Compound	System	Method	R(Si-C) in the transition-state geometry, new bond [Å]	R(Si-H) in the transition-state geometry, new bond [Å]	TS bond length of the C–H bond that is cleaved [Å]	Minimum possible magnitude of the imaginary frequency at the saddle point [1/cm]
otherwise H-covered cubic SiC(001)-2×1 (3C polytype)	reaction SiCl2(g) + CH3* → CH2(SiHCl2)* (insertion in a surface bond) at a surface Si atom, H on an adjacent Si, 1.52 nm² surface cell	r2SCAN+rVV10	2.26	1.49	1.66	1249